Simulation summary

[harmonic transition-state theory on rev-vdW-DF2] the reaction Rh(CH2CHCH2)(CO)2* + O* → Rh(CH2CHCH2)(CO)* + CO2* on Rh(211) (remark: this method missed its lab check on barriers; the saddle is only one stage's, and another may be higher; DFT didn't follow the whole path): common logarithm of the rate constant of the forward reaction in s⁻¹ per site, at 200 °C and unit coverages = -2.9, common logarithm of the rate constant of the forward reaction in s⁻¹ per site, at 300 °C and unit coverages = -0.2, common logarithm of the rate constant of the forward reaction in s⁻¹ per site, at 400 °C and unit coverages = 1.8, log10 of the reverse rate constant in s⁻¹ at 300 °C, per site at unit coverages = 2.8
[HSE06] 4H-silicon carbide, phosphorus–nitrogen defect pair (P_{Si}–N_{C}), lowest-energy configuration for each charge state (remark: not checked against measurements): ΔE_f (q = 0) at a hydrostatic volume change ΔV/V_0 = -1.5% = 6 meV, ΔE_f (q = 0) at a hydrostatic volume change ΔV/V_0 = +1.5% = -10 meV, E_form(ε_biax = -2%) − E_form(ε_biax = 0), (001) plane, q = 0 = 72 meV, E_form(ε_biax = +2%) − E_form(ε_biax = 0), (001) plane, q = 0 = -150 meV, ΔE_form (-1% strain, uniaxial stress ∥ [100], q = 0, most stable orientation) = -55 meV, ΔE_form (+1% strain, uniaxial stress ∥ [100], q = 0, most stable orientation) = -65 meV
[HSE06] an O vacancy with added N near the interface of amorphous SiO2 on amorphous InGaZnO4, 0.3 Å into the amorphous SiO2 from interface 1 (remark: one site in one model): net spin magnetic moment in charge state -1 = 0.00 Bohr magnetons, nearest-neighbor distance of the N atom, to Si, charge state -1 = 1.74 Å, IAO-based partial atomic charge on N at total charge -1 = -1.17 e
[B2GP-PLYP-D3(BJ)//ωB97X-D3(BJ)] gas-phase dissociative electron attachment e⁻ + GaMe2(StBu) → GaMe(StBu)⁻ + CH3 (remark: not checked against measurements): thermodynamic energy threshold E_thr at 0 K = 1.50 eV
[RPBE] Al-for-Ru substitution at the Σ5 (310)[001] symmetric tilt grain boundary in RuAl of CsCl type, one antisite atom per 0.84 nm² (remark: not checked against measurements): impurity segregation energy at the most favourable site with respect to a substitutional lattice site in bulk RuAl (negative = exothermic) = -1.11 eV
[harmonic transition-state theory on RPBE//rev-vdW-DF2] formation of Mo(NH2)* and (CH3)3CNH* from Mo((CH3)3CNH)(NH2)* on the Mo/N-terminated (001) facet of β-phase Mo2N: log10 of the reverse rate constant in s⁻¹ at 300 °C, per site at unit coverages = 12.2
[LC-ωPBE-D3(BJ)/SMD//B3LYP-D4] Si–N bond cleavage by F⁻ in the silicon nitride cluster model Si(NH2)F2-N(SiH3)2 in aqueous solution, extra explicit waters: 3, etchant: 1 M, mechanism: associative (remark: this method missed its lab check; the change with temperature is unreliable; probably overstates the barrier, as another protonated group would leave first; ωB97M-V's Si-N barriers are far below those from measured etch rates): per-bond log10 TST rate (rate in s⁻¹) for 1 M etchant at T = 80 °C = 2.6
[PBEsol] AlN (aluminum nitride) [No. 186], ordered alloy with B substituting for 1 of 2 Al atoms, wurtzite phase, neutral AlBN2 cell with P3m1 symmetry, B ordered in complete (0001) layers, under uniaxial tensile stress along [0001]: Cauchy stress at 1% tensile strain = 5.92 GPa, Cauchy stress at 2.5% tensile strain = 14.6 GPa, Cauchy stress at 5% tensile strain = 28.1 GPa, Cauchy stress at 7.5% tensile strain = 39.6 GPa, Cauchy stress at 10% tensile strain = 48.5 GPa, Cauchy stress at 12.5% tensile strain = 54.1 GPa
[BEEF-vdW on rescaled rev-vdW-DF2 geometries] substitutional C impurity at a lattice site 3.8 Å beneath the (100) surface of Ir, optimized geometry has C off its nominal site (remark: the same calculation in rev-vdW-DF2 missed its lab check on pure metals; the real surface reconstructs, unlike this one): formation energy of substitutional C at the Ir site with respect to CH4(g) − 2 H2(g) and Ir(s) = 4.35 eV
[PW6B95-D3(BJ)//ωB97X-D3(BJ)] reactant complex of the gas-phase ligand exchange Ir(acac)(CO)2 + BH3 → IrH(CO)2 + BH2OC(CH3)(CHC(CH3)(O)), singlet; acac: acetylacetonate (remark: not checked against measurements): H − H(separated reactants) at 298 K = -56.5 kJ/mol
[B2GP-PLYP-D3(BJ)//ωB97X-D3(BJ)] gaseous CuBr2, name: copper dibromide (remark: not checked against measurements; the double hybrid and the other functionals disagree): EA_vert = 4.94 eV, electron affinity E(optimized neutral) − E(optimized anion) = 4.97 eV, first VDE of the corresponding monoanion = 5.10 eV
[CCSD(T)//ωB97X-D3(BJ)] gas-phase dissociative ionization e⁻ + TiF(NMe2) → TiF⁺ + NMe2 + 2 e⁻ (remark: not checked against measurements): thermodynamic energy threshold E_thr at 0 K = 10.72 eV
[PBEsol] GaN(0001) surface with 75% of the surface Ga sites terminated by OH and 25% by H2O, band of the torsion of OH bonded to Ga (the 4th highest in wavenumber of 4 such; one mode per cell), 1.0 nm² surface cell (remark: not checked against measurements; the slab has an unscreened polarization field; rough, from few k-points): infrared intensity per cell, sum of the two in-plane polarizations = 8.4 km/mol
[r2SCAN ΔSCF on r2SCAN+rVV10 geometries] bare Ru(0001) slab, F atom (bonded to 3 Ru of the surface; one of 3 alike) of the adsorbed product of the step WF4* → WF3* + F* (earlier: WF6 dissociates at its bond to F, then the fragment gives F to the face), surface coverage 0.99 nm⁻² (remark: not checked against measurements; the product may have lower forms): chemical shift of the fluorine 1s binding energy relative to fluorine bonded to tungsten in WF6 vapour, corrected by adding the work function of the adsorbate-free surface = -5.20 eV, F 1s BE shift, initial-state part (adsorbate-free surface WF added, reference: F bonded to W in gas-phase WF6) = -1.64 eV, final-state relaxation contribution to the F 1s chemical shift from fluorine bonded to tungsten in the free WF6 molecule, vacuum-referenced by adding the adsorbate-free surface's work function = -3.56 eV
[ωB97M-V//ωB97X-D3(BJ)] gas-phase ion-pair formation e⁻ + SiCpH → SiCp⁺ + H⁻ + e⁻ (remark: not checked against measurements): thermodynamic energy threshold E_thr at 0 K = 7.16 eV
[HSE06 ΔSCF on r2SCAN+rVV10 geometries] amorphous SiO2 with 4.1 Si-CH3 groups/nm², O atom (in OH; bonded to H, and to Si of the surface; donating an H bond to O) of reacted H2O2 (split into OH (on Si) and CH4O (with CH3 from the slab, with no bond to the surface)), surface coverage 0.69 nm⁻² (remark: not checked against measurements; one small patch, and a learned potential made the glass; other products may be lower): ΔE_B(O 1s) relative to gas-phase H2O2 (O bonded to H and O) = -3.95 eV
[LAK on r2SCAN geometries] a-InGaZnO4, O atom (bonded to 1 Ga and 2 Zn; 3.90 Å from the defect) at an O vacancy holding one H (charge -1; as H on metal; the missing O was bonded to 3 In and 1 Zn; nearest metals Zn at 1.6 Å, In at 1.9 Å, In at 2.4 Å, In at 2.4 Å and Ga at 3.5 Å) (remark: such values missed their lab check; a learned potential made the glass; metals trap two of the electrons, and in HSE06 such forms are almost never as stable as charge +1): nuclear quadrupole coupling constant C_Q of ¹⁷O = 5.52 MHz
[r2SCAN+rVV10] MeCN adsorbed on hydroxylated α-Al2O3(0001), with 15.3 bridging OH per nm², non-dissociative adsorption, θ = 0.73 nm⁻²: shortest O-H···N hydrogen bond length, from surface H to acceptor N = 2.11 Å, maximum change in C–C bond length upon adsorption = -0.005 Å, maximum change in C–H bond length upon adsorption = 0.005 Å, maximum change in C–N bond length upon adsorption = 0.003 Å
[r2SCAN+rVV10 on r2SCAN geometries] single interstitial Ru atom in a-Hf2Si2O5N2, q = +1, E_F = E_g/2 above the VBM, average of the lowest-energy sites of all cells (remark: not checked against measurements; a learned potential made the glass): solution energy with respect to elemental bulk Ru = 2.63 eV, E_sol vs. isolated Ru atom = -4.04 eV
[ωB97X-D3(BJ)] transition state for gas-phase ligand exchange between Ga(CH3)3 and Si2H6 to give GaH(CH3)2 and CH3SiH2SiH3, singlet PES: r(Si–C) for the bond being formed = 2.26 Å, Mayer bond index for the forming Si-C bond = 0.57
[r2SCAN] Al3Sc (scandium trialuminide) [No. 221], Mo replacing Al at an intrinsic superlattice stacking fault with (111) fault plane, one half-crystal displaced by 1/3[-1-12] relative to the other: nearest-neighbour distance of Mo at the site closest to the fault plane = 2.752 Å, Bader charge of Mo far from the fault = -1.28 e, Mo nearest-neighbour distance far from the fault plane = 2.796 Å, defect relaxation volume away from the fault, in the bulk-like region = 2.2 Å3
[r2SCAN] indium gallium oxide (amorphous, 2 In per 1 Ga), In atom (bonded to 6 O; 2.71 Å from the defect) at interstitial H (charge -1; as a hydroxyl; nearest metals Ga at 2.4 Å, In at 2.7 Å, In at 2.8 Å, In at 2.8 Å and In at 3.2 Å) (remark: not checked against measurements; a learned potential made the glass; it may ionize in a larger cell; metals trap two of the electrons, and in HSE06 such forms are almost never as stable as charge +1; without the cell's charged background, about 0.2 eV higher per unit of positive charge; with the core hole its sign may differ): In 1s XPS binding energy shift (initial-state approximation) referenced to the mean of all In sites in the defect-free film = -0.41 eV, change in the atom's initial-state In 1s binding energy on introducing the defect = 0.22 eV
[optB88-vdW//rev-vdW-DF2] BH3* → BH2* + H* on Cu(111) (remark: not checked against measurements): Δ_rE for separately adsorbed species = 0.48 eV
[PW6B95-D3(BJ)//ωB97X-D3(BJ)] gas-phase reaction HN(CH3)2 + Si(OH)3(Si(OH)3) → SiH(OH)3 + Si(OH)3(N(CH3)2), second reactant: a molecular model of an oxygen vacancy, which is an Si-Si bond; surface modeled: silica (remark: not checked against measurements): H(TS) − ΣH(isolated starting reactants) at 298 K for step 2 of 2 on the singlet path = 24.2 kJ/mol